Computed values

formula & case & functional & remark & spin-up minus spin-down s-electron count in the atomic PAW sphere [electrons] & α minus β p-electron population in the atom's PAW sphere [electrons] & l = 2 spin population in the atom's PAW augmentation sphere [electrons] \\
\hline
low-density amorphous InGaZnO$_{4}$ (5.24 g/cm³) & In atom (neighbours O at 2.02, 2.06, 2.14, 2.18 and 2.31 Å; nearest metal Ga at 3.02 Å; 4.73 Å from the defect) at an O vacancy (charge +1; the missing O was bonded to 2 Ga and 1 Zn; nearest metals Ga at 1.8 Å, Zn at 2.1 Å, Ga at 2.7 Å, Zn at 3.1 Å and Zn at 3.6 Å) & r2SCAN & a learned potential made the glass; this form is never the stable one in HSE06 & 0.002 & 0.001 & 0.001 \\